r2SCAN predicts that the oxygen vacancy complexed with hydrogen in the vicinity of the interface of amorphous Al₂O₃ with bixbyite-type In₂O₃(001) (depth in a-Al₂O₃ = 5.2 Å, relative to interface 1) (remark: one site in one model; the defect moves or rebonds away from this site; a lower structure may be missing; the passivant doesn't stay bonded at the defect; includes a wider rearrangement of the stack; not checked against measurements) has an energy released on capturing an isolated hydrogen atom from vacuum (EF − EV = 0 in bixbyite In₂O₃) of 4.95 eV, a H binding energy Eb (free-atom reference, positive if bound, EF at bixbyite In₂O₃ midgap) of 4.12 eV and a binding energy relative to an isolated H atom with the Fermi level at the conduction band minimum of bixbyite In₂O₃ (positive = bound) of 3.29 eV. HSE06 predicts that an N dangling bond (backed by two Si) with added H near the interface of Si3N4 on the polar faces of GaN (5.4 Å into the amorphous Si3N4 from interface 1, the Ga face, (0001), of GaN against Si3N4) (remark: one site in one model; a lower structure may be missing; not checked against measurements) has an energy released on binding a free H atom with the Fermi level in the middle of the GaN band gap of 4.76 eV and a BE w.r.t. free H atom (positive = bound, EF at GaN CB edge) of 3.35 eV. r2SCAN gives an O vacancy with added H near the interface of monoclinic HfO₂(001) on amorphous SiO₂ (defect depth 0.2 Å from interface 1, host m-HfO₂) (remark: one site in one model; the defect moves or rebonds away from this site; includes a wider rearrangement of the stack; its depth differs with its charge; not checked against measurements) a binding energy of H relative to a free H atom (positive if bound), charge state +1 before and after binding of 4.46 eV and a binding energy of H relative to a free H atom (positive if bound), charge state 0 before and after binding of 2.06 eV. r2SCAN predicts that N on Si's site with added H near the interface of pseudomorphic Si0.75Ge0.25 on Si(001) (0.3 angstroms inside the Si₀.₇₅Ge₀.₂₅ from interface 1) (remark: one site in one model; not checked against measurements) has a binding energy of H relative to a free H atom (positive if bound), charge state +1 before and after binding of 2.32 eV and a binding energy of H relative to a free H atom (positive if bound), charge state -1 before and after binding of 2.06 eV. HISS gives F on N's site with added H near the interface of Al2O3 on GaN(0001) (6.2 Å inside GaN from interface 1, Al₂O₃/GaN on the (0001) Ga face) (remark: one site in one model; its depth differs with its charge; not checked against measurements) a binding energy of H relative to a free H atom (positive if bound), charge state +2 before and after binding of -0.17 eV. HISS predicts that O-site N with added H close to the a-Al₂O₃/a-InGaZn₄O₇ interface (depth in a-InGaZn₄O₇ = 2.2 Å, relative to interface 1) (remark: one site in one model; includes a wider rearrangement of the stack; the passivant doesn't stay bonded at the defect; an unsure charge correction; not checked against measurements) has a binding energy of H relative to a free H atom (positive if bound), charge state +4 before and after binding of 3.07 eV. HSE06 gives O-site C with added H close to the a-Al₂O₃/a-InGaZnO₄ interface (depth in a-InGaZnO₄ = 1.2 Å, relative to interface 1) (remark: one site in one model; includes a wider rearrangement of the stack; the passivant doesn't stay bonded at the defect; its depth differs with its charge; not checked against measurements) a binding energy of H relative to a free H atom (positive if bound), Fermi level at the CBM of amorphous InGaZnO₄ of 3.16 eV. r2SCAN predicts that Al on Ga's site with added H near the interface of amorphous SiO2 on β-Ga2O3(-201) (β-Ga₂O₃, d = 2.5 Å from interface 1) (remark: one site in one model; includes a wider rearrangement of the stack; not checked against measurements) has a binding energy (positive if bound) relative to a free H atom (Fermi level at the VBM of β-Ga2O3) of 4.34 eV. HISS gives C on O's site with added H near the interface of amorphous HfO2 on amorphous InGaZnO4 (6.1 Å into the amorphous InGaZnO4 from interface 1) (remark: one site in one model; includes a wider rearrangement of the stack; an unsure charge correction; the passivant doesn't stay bonded at the defect; its depth differs with its charge; not checked against measurements) a binding energy of H relative to a free H atom (positive if bound), Fermi level at the VBM of amorphous InGaZnO₄ of 5.86 eV, a binding energy of H relative to a free H atom (positive if bound), Fermi level at midgap of amorphous InGaZnO₄ of 4.09 eV and a binding energy of H relative to a free H atom (positive if bound), Fermi level at the CBM of amorphous InGaZnO₄ of 2.31 eV. HISS predicts that an O vacancy with added H near the interface of HfO₂/SiO₂ on Si(001) (model 2) (2.6 Å into amorphous SiO₂ from interface 1, the upper Si(001) face against SiO₂) (remark: one site in one model; not checked against measurements) has a binding energy of H relative to a free H atom (positive if bound), charge state +1 before and after binding of 4.26 eV, a binding energy of H relative to a free H atom (positive if bound), charge state 0 before and after binding of 2.74 eV, a dissociation energy to release a free H atom with the Fermi level at the VBM of Si (positive if bound) of 3.27 eV, an Eb vs. free H atom (EF at Si midgap, positive if bound) of 2.74 eV and a binding energy relative to an isolated H atom with the Fermi level at the Si conduction band minimum (positive = bound) of 2.89 eV. r2SCAN gives N on C's site with added H near the interface of SiO2 on the polar faces of 4H-SiC (3.9 Å into the 4H-SiC from interface 1, the Si face, (0001), of 4H-SiC against SiO2) (remark: one site in one model; the passivant doesn't stay bonded at the defect; not checked against measurements) a binding energy of H relative to a free H atom (positive if bound), charge state 0 before and after binding of 2.31 eV, a H binding energy relative to the gas-phase atom (positive when bound, EF midway between the VBM and CBM of 4H-SiC) of 0.80 eV and an E_bind(H) (isolated-atom reference, exothermic positive, EF = E_CBM of 4H-SiC) of 2.10 eV. HISS gives O vacancy with added H near the amorphous SiO₂/amorphous InGaZnO₄ interface (model 2) (depth in a-InGaZnO₄ = 3.2 Å, relative to interface 1) (remark: one site in one model; the defect moves or rebonds away from this site; an unsure charge correction; a lower structure may be missing; includes a wider rearrangement of the stack; not checked against measurements) a binding energy of H relative to a free H atom (positive if bound), Fermi level at the CBM of amorphous InGaZnO₄ of 2.97 eV. r2SCAN gives N_Si + H near the HfO₂/Si(001) interface (in the silicon layer, 8.2 Å away from interface 2 with HfO₂, bottom (001) face) (remark: one site in one model; the passivant doesn't stay bonded at the defect; not checked against measurements) a binding energy of H relative to a free H atom (positive if bound), charge state 0 before and after binding of 2.93 eV, a dissociation energy to release a free H atom with the Fermi level at the VBM of Si (positive if bound) of 2.86 eV, an Eb vs. free H atom (EF at Si midgap, positive if bound) of 2.93 eV and a binding energy relative to an isolated H atom with the Fermi level at the Si conduction band minimum (positive = bound) of 2.87 eV. r2SCAN predicts that Si on Ga's site with added H near the interface of Al2O3 on Al0.25Ga0.75N(0001) (3.4 Å into the Al0.25Ga0.75N from interface 1, the Ga face, (0001), of Al0.25Ga0.75N against Al2O3) (remark: one site in one model; not checked against measurements) has a BE w.r.t. free H atom (positive = bound, EF at Al₀.₂₅Ga₀.₇₅N CB edge) of 1.31 eV.